Q: What does LAK on r2SCAN geometries give for an H atom (neighbours In at 1.80 Å (which has 5 O), In at 2.11 Å (6 O); nearest O at 2.49 and 2.52 Å) at an O vacancy with one H 2.3 Å away (charge -1; as H on metal; the missing O was bonded to 1 In and 3 Ga; the metals nearest to the vacant site are Ga at 1.6 Å, Ga at 1.7 Å, Ga at 2.3 Å, In at 2.7 Å and Ga at 3.3 Å) in amorphous In-Ga-O with In:Ga = 1:2 (remark: such values missed their lab check, which had only other elements; a learned potential made the glass; metals trap two of the electrons, and in HSE06 such forms are almost never as stable as charge +1)?
A: The ²H quadrupolar coupling constant (C_Q) is 0.049 MHz and the ηQ is 0.41.

Q: What does LAK on r2SCAN geometries give for an H atom (of a hydroxyl; nearest O at 0.973 and 2.26 Å; its O has In at 2.18 Å (which has 5 O), In at 2.30 Å (6 O), In at 2.31 Å (5 O); H at 2.28 Å) at an O vacancy holding two H (charge +2; as one H on metal and a hydroxyl; the missing O was bonded to 1 In, 2 Ga and 1 Zn; nearest metals Ga at 1.7 Å, Zn at 2.0 Å, In at 2.2 Å, Ga at 2.9 Å and In at 3.8 Å) in amorphous phase of In-Ga-Zn-O with 2:1:1 cation stoichiometry (remark: such values missed their lab check, which had only other elements; a learned potential made the glass)?
A: The ²H quadrupolar coupling constant (C_Q) is 0.275 MHz and the ηQ is 0.03.

Task: estimate the HSE06 on r2SCAN geometries result for an H atom (neighbours Ga at 1.60 Å (which has 3 O), Ga at 1.97 Å (5 O); nearest O at 2.47 and 2.49 Å) at an O vacancy with one H 2.1 Å away (charge -1; as H on metal; the missing O was bonded to 3 Ga; the metals nearest to the vacant site are Ga at 1.7 Å, In at 1.7 Å, Ga at 2.7 Å, Ga at 3.3 Å and Ga at 3.4 Å) in amorphous In-Ga-O with In:Ga = 1:1 (remark: such values missed their lab check, which had only other elements; a learned potential made the glass; metals trap two of the electrons, and in HSE06 such forms are almost never as stable as charge +1; includes a lasting rearrangement of the glass).
Answer: ²H quadrupolar coupling constant (C_Q) 0.079 MHz and ηQ 0.18

Task: estimate the HSE06 on r2SCAN geometries result for an H atom (neighbours Ga at 1.57 Å (which has 4 O); nearest O at 2.43 and 2.43 Å) at interstitial H (charge -1; as H on metal; nearest metals Ga at 1.6 Å, Ga at 2.3 Å, Ga at 2.4 Å, Ga at 2.8 Å and Ga at 3.0 Å) in amorphous In-Ga-O with In:Ga = 1:5 (remark: such values missed their lab check, which had only other elements; a learned potential made the glass; usually not the lowest form at this charge).
Answer: ²H quadrupolar coupling constant (C_Q) 0.068 MHz and ηQ 0.30

Task: estimate the LAK on r2SCAN geometries result for an H atom (of a hydroxyl; nearest O at 0.989 and 1.70 Å; its O has Ga at 1.96 Å (which has 5 O), Ga at 2.09 Å (5 O), In at 2.19 Å (6 O)) at interstitial H (charge +1; as a hydroxyl; nearest metals Ga at 2.6 Å, Ga at 2.6 Å, In at 2.7 Å, Zn at 2.8 Å and Ga at 2.8 Å) in amorphous phase of In-Ga-Zn-O with 2:3:1 cation stoichiometry (remark: such values missed their lab check, which had only other elements; a learned potential made the glass; includes a lasting rearrangement of the glass).
Answer: ²H quadrupolar coupling constant (C_Q) 0.215 MHz and ηQ 0.03

Q: What does HSE06 on r2SCAN geometries give for an H atom (neighbours Ga at 1.62 Å (which has 3 O), Zn at 1.72 Å (3 O); nearest O at 2.64 and 2.65 Å) at an O vacancy holding two H (charge +2; as one H on metal and a hydroxyl; the missing O was bonded to 1 Ga and 3 Zn; nearest metals Ga at 1.6 Å, Zn at 2.1 Å, Zn at 2.1 Å, Zn at 2.6 Å and In at 3.4 Å) in amorphous phase of In-Ga-Zn-O with 1:3:6 cation stoichiometry (remark: such values missed their lab check, which had only other elements; a learned potential made the glass)?
A: The ²H quadrupolar coupling constant (C_Q) is 0.073 MHz and the ηQ is 0.38.

Task: estimate the DFT (r2SCAN) result for an H atom (of a hydroxyl; nearest O at 0.989 and 1.89 Å; its O has Zn at 2.11 Å (which has 5 O), Zn at 2.13 Å (4 O), In at 2.32 Å (5 O)) at interstitial H (charge +1; as a hydroxyl; nearest metals Zn at 2.4 Å, Zn at 2.5 Å, Zn at 2.6 Å, In at 2.7 Å and Zn at 3.0 Å) in amorphous In-Zn-O with In:Zn = 1:2 (remark: such values missed their lab check, which had only other elements; a learned potential made the glass).
Answer: ²H quadrupolar coupling constant (C_Q) 0.227 MHz and ηQ 0.07

Q: What does LAK on r2SCAN geometries give for an H atom (neighbours Ga at 1.61 Å (which has 3 O), In at 2.00 Å (5 O); nearest O at 2.59 and 2.68 Å) at an O vacancy holding one H (charge +1; as H on metal; the missing O was bonded to 1 In and 2 Ga; nearest metals Ga at 1.9 Å, In at 2.1 Å, Ga at 2.4 Å, Zn at 2.8 Å and In at 3.6 Å) in amorphous In-Ga-Zn oxide (In:Ga:Zn = 1:2:1) (remark: such values missed their lab check, which had only other elements; a learned potential made the glass)?
A: The ²H quadrupolar coupling constant (C_Q) is 0.078 MHz and the ηQ is 0.32.

Task: estimate the DFT (r2SCAN) result for an H atom (neighbours Zn at 1.73 Å (which has 3 O), In at 1.82 Å (4 O), Zn at 2.16 Å (3 O); nearest O at 2.50 and 2.67 Å) at an O vacancy holding one H (charge -1; as H on metal; the missing O was bonded to 1 In and 3 Zn; nearest metals Zn at 1.7 Å, Zn at 1.9 Å, In at 2.1 Å, Zn at 2.6 Å and Zn at 2.9 Å) in amorphous In-Zn-O with In:Zn = 1:5 (remark: such values missed their lab check, which had only other elements; a learned potential made the glass; it may ionize in a larger cell; metals trap two of the electrons, and in HSE06 such forms are almost never as stable as charge +1).
Answer: ²H quadrupolar coupling constant (C_Q) -0.042 MHz and ηQ 0.82

Q: What does HSE06 on r2SCAN geometries give for an H atom (of a hydroxyl; nearest O at 1.015 and 1.52 Å; its O has Ga at 1.83 Å (which has 4 O), Zn at 2.11 Å (5 O), In at 2.47 Å (4 O)) at interstitial H (charge -1; as a hydroxyl; nearest metals Ga at 2.3 Å, Zn at 2.6 Å, Ga at 2.6 Å, In at 2.8 Å and In at 2.8 Å) in amorphous phase of In-Ga-Zn-O with 2:1:3 cation stoichiometry (remark: such values missed their lab check, which had only other elements; a learned potential made the glass; metals trap two of the electrons, and in HSE06 such forms are almost never as stable as charge +1; includes a lasting rearrangement of the glass)?
A: The ²H quadrupolar coupling constant (C_Q) is 0.156 MHz and the ηQ is 0.12.

Task: estimate the HSE06 on r2SCAN geometries result for an H atom (of a hydroxyl; nearest O at 0.968 and 2.32 Å; its O has Zn at 1.91 Å (which has 3 O), Zn at 1.95 Å (4 O)) at interstitial H (charge +1; as a hydroxyl; nearest metals Zn at 2.5 Å, Zn at 2.6 Å, Ga at 3.3 Å, Zn at 3.4 Å and In at 3.4 Å) in amorphous InGaZnO4 with a low mass density of 5.24 g cm⁻³ (remark: such values missed their lab check, which had only other elements; a learned potential made the glass; includes a lasting rearrangement of the glass).
Answer: ²H quadrupolar coupling constant (C_Q) 0.291 MHz and ηQ 0.05

Q: What does HSE06 on r2SCAN geometries give for an H atom (neighbours Zn at 1.71 Å (which has 3 O), In at 1.83 Å (4 O); nearest O at 2.51 and 2.52 Å) at an O vacancy holding one H (charge -1; as H on metal; the missing O was bonded to 2 In and 2 Zn; nearest metals Zn at 1.8 Å, In at 1.9 Å, In at 1.9 Å, Zn at 2.5 Å and Zn at 3.1 Å) in amorphous phase of In-Ga-Zn-O with 5:1:6 cation stoichiometry (remark: such values missed their lab check, which had only other elements; a learned potential made the glass; the structure isn't a minimum in HSE06; metals trap two of the electrons, and in HSE06 such forms are almost never as stable as charge +1)?
A: The ²H quadrupolar coupling constant (C_Q) is 0.049 MHz and the ηQ is 0.75.

Q: What does HSE06 on r2SCAN geometries give for an H atom (of a hydroxyl; nearest O at 1.009 and 1.60 Å; its O has Ga at 1.87 Å (which has 4 O), Ga at 1.91 Å (4 O)) at interstitial H (charge +1; as a hydroxyl; nearest metals Ga at 2.4 Å, Ga at 2.5 Å, Ga at 2.5 Å, Zn at 3.0 Å and Ga at 3.1 Å) in amorphous Ga-Zn-O with Ga:Zn = 5:1 (remark: such values missed their lab check, which had only other elements; a learned potential made the glass)?
A: The ²H quadrupolar coupling constant (C_Q) is 0.172 MHz and the ηQ is 0.08.

Task: estimate the LAK on r2SCAN geometries result for an H atom (of a hydroxyl; nearest O at 0.970 and 2.46 Å; its O has Ga at 1.91 Å (which has 4 O), In at 2.28 Å (5 O), In at 2.61 Å (6 O)) at interstitial H (charge -1; as a hydroxyl; nearest metals Ga at 2.4 Å, In at 2.7 Å, In at 2.7 Å, In at 2.9 Å and In at 3.1 Å) in amorphous phase of In-Ga-Zn-O with 4:1:1 cation stoichiometry (remark: such values missed their lab check, which had only other elements; a learned potential made the glass; metals trap two of the electrons, and in HSE06 such forms are almost never as stable as charge +1; includes a lasting rearrangement of the glass).
Answer: ²H quadrupolar coupling constant (C_Q) 0.293 MHz and ηQ 0.05

Task: estimate the HSE06 on r2SCAN geometries result for an H atom (of a hydroxyl; nearest O at 0.966 and 2.51 Å; its O has Ga at 1.93 Å (which has 4 O), Ga at 2.15 Å (6 O)) at interstitial H (charge -1; as a hydroxyl; nearest metals Ga at 2.5 Å, Ga at 2.7 Å, Ga at 3.1 Å, Ga at 3.3 Å and Ga at 3.3 Å) in amorphous Ga-Zn oxide (Ga:Zn = 2:1) (remark: such values missed their lab check, which had only other elements; a learned potential made the glass; metals trap two of the electrons; includes a lasting rearrangement of the glass).
Answer: ²H quadrupolar coupling constant (C_Q) 0.304 MHz and ηQ 0.05

Task: estimate the LAK on r2SCAN geometries result for an H atom (neighbours Ga at 1.66 Å (which has 3 O), Ga at 1.92 Å (4 O), Zn at 2.21 Å (4 O); nearest O at 2.39 and 2.45 Å) at an O vacancy holding one H (charge +1; as H on metal; the missing O was bonded to 2 Ga and 1 Zn; nearest metals Ga at 1.8 Å, Ga at 1.9 Å, Zn at 2.6 Å, Zn at 2.9 Å and Ga at 3.3 Å) in amorphous Ga-Zn-O with Ga:Zn = 1:1 (remark: such values missed their lab check, which had only other elements; a learned potential made the glass).
Answer: ²H quadrupolar coupling constant (C_Q) 0.080 MHz and ηQ 0.14

Task: estimate the LAK on r2SCAN geometries result for an H atom (neighbours Ga at 1.62 Å (which has 3 O), Zn at 1.77 Å (3 O); nearest O at 2.79 and 2.83 Å) at an O vacancy holding one H (charge +1; as H on metal; the missing O was bonded to 1 In, 1 Ga and 1 Zn; nearest metals Ga at 1.9 Å, Zn at 2.2 Å, Zn at 2.7 Å, In at 3.0 Å and Ga at 3.7 Å) in amorphous In-Ga-Zn oxide (In:Ga:Zn = 2:1:2) (remark: such values missed their lab check, which had only other elements; a learned potential made the glass).
Answer: ²H quadrupolar coupling constant (C_Q) 0.081 MHz and ηQ 0.22

Task: estimate the LAK on r2SCAN geometries result for an H atom (of a hydroxyl; nearest O at 0.986 and 1.67 Å; its O has Zn at 2.00 Å (which has 4 O), Zn at 2.03 Å (4 O), Zn at 2.11 Å (4 O)) at interstitial H (charge -1; as a hydroxyl; nearest metals Zn at 2.4 Å, Zn at 2.5 Å, Zn at 2.5 Å, Ga at 2.5 Å and Zn at 2.9 Å) in amorphous In-Ga-Zn oxide (In:Ga:Zn = 1:1:2) (remark: such values missed their lab check, which had only other elements; a learned potential made the glass; it may ionize in a larger cell; metals trap two of the electrons, and in HSE06 such forms are almost never as stable as charge +1).
Answer: ²H quadrupolar coupling constant (C_Q) 0.221 MHz and ηQ 0.04

Q: What does DFT (r2SCAN) give for an H atom (neighbours Ga at 1.51 Å (which has 3 O); nearest O at 2.25 and 2.46 Å) at interstitial H (charge -1; as H on metal; nearest metals Ga at 1.5 Å, Ga at 2.4 Å, Ga at 3.1 Å, Ga at 3.2 Å and Ga at 3.3 Å) in Ga2O3 (amorphous) (remark: such values missed their lab check, which had only other elements; a learned potential made the glass; usually not the lowest form at this charge)?
A: The ²H quadrupolar coupling constant (C_Q) is 0.099 MHz and the ηQ is 0.02.

Task: estimate the LAK on r2SCAN geometries result for an H atom (neighbours Zn at 1.59 Å (which has 3 O), Zn at 1.88 Å (4 O); nearest O at 2.40 and 2.59 Å) at an O vacancy with one H 3.9 Å away (charge -1; as H on metal; the missing O was bonded to 1 In and 3 Zn; the metals nearest to the vacant site are Zn at 1.5 Å, Zn at 1.7 Å, Zn at 1.8 Å, Zn at 2.6 Å and Zn at 2.9 Å) in amorphous In-Zn-O with In:Zn = 1:3 (remark: such values missed their lab check, which had only other elements; a learned potential made the glass; metals trap two of the electrons, and in HSE06 such forms are almost never as stable as charge +1).
Answer: ²H quadrupolar coupling constant (C_Q) 0.081 MHz and ηQ 0.07

Task: estimate the LAK on r2SCAN geometries result for an H atom (neighbours In at 1.83 Å (which has 5 O), In at 2.06 Å (4 O), Zn at 2.16 Å (4 O); nearest O at 2.34 and 2.51 Å) at interstitial H (charge -1; as H on metal; nearest metals In at 1.8 Å, In at 2.1 Å, Zn at 2.2 Å, Zn at 2.4 Å and Zn at 3.2 Å) in amorphous phase of In-Ga-Zn-O with 1:1:4 cation stoichiometry (remark: such values missed their lab check, which had only other elements; a learned potential made the glass; usually not the lowest form at this charge).
Answer: ²H quadrupolar coupling constant (C_Q) 0.038 MHz and ηQ 0.66

Task: estimate the LAK on r2SCAN geometries result for an H atom (neighbours Zn at 1.78 Å (which has 3 O), In at 2.06 Å (6 O); nearest O at 2.56 and 2.60 Å) at an O vacancy with one H 2.7 Å away (charge -1; as H on metal; the missing O was bonded to 3 In and 1 Zn; the metals nearest to the vacant site are In at 1.5 Å, In at 2.1 Å, Zn at 2.2 Å, In at 2.4 Å and In at 3.7 Å) in amorphous In-Zn-O with In:Zn = 2:1 (remark: such values missed their lab check, which had only other elements; a learned potential made the glass; it may ionize in a larger cell; metals trap two of the electrons, and in HSE06 such forms are almost never as stable as charge +1).
Answer: ²H quadrupolar coupling constant (C_Q) 0.027 MHz and ηQ 0.56

Q: What does DFT (r2SCAN) give for an H atom (neighbours Zn at 1.61 Å (which has 3 O), Ga at 1.84 Å (4 O); nearest O at 2.44 and 2.51 Å) at an O vacancy holding one H (charge -1; as H on metal; the missing O was bonded to 1 Ga and 3 Zn; nearest metals Ga at 1.6 Å, Zn at 1.8 Å, Zn at 2.1 Å, Zn at 2.7 Å and Ga at 3.2 Å) in amorphous Ga-Zn-O with Ga:Zn = 1:5 (remark: such values missed their lab check, which had only other elements; a learned potential made the glass; metals trap two of the electrons, and in HSE06 such forms are almost never as stable as charge +1)?
A: The ²H quadrupolar coupling constant (C_Q) is 0.047 MHz and the ηQ is 0.80.

Task: estimate the LAK on r2SCAN geometries result for an H atom (neighbours In at 1.76 Å (which has 4 O), In at 2.23 Å (5 O); nearest O at 2.58 and 2.93 Å) at an O vacancy holding one H (charge +1; as H on metal; the missing O was bonded to 2 In and 1 Ga; nearest metals In at 1.8 Å, In at 2.2 Å, Ga at 2.8 Å, In at 3.2 Å and In at 3.6 Å) in amorphous In-Ga-Zn oxide (In:Ga:Zn = 10:1:1) (remark: such values missed their lab check, which had only other elements; a learned potential made the glass).
Answer: ²H quadrupolar coupling constant (C_Q) 0.059 MHz and ηQ 0.18